DFT results

Formula  System  Method  Remark  E_act [eV]  Ea,rev (from the adsorbed products) [eV]
α-cristobalite SiO2(101) with 4.9 F per nm²  etch step (*O)SiF3 + *Si-F → *O-*Si + SiF4(g) (SiF4 leaving, with a neighbour's F; once the site has reacted with 2 HF), 1.63 nm² cell  RPBE//r²SCAN+rVV10  r2SCAN+rVV10 missed its lab check on barriers; a lower path may exist  3.19  0.71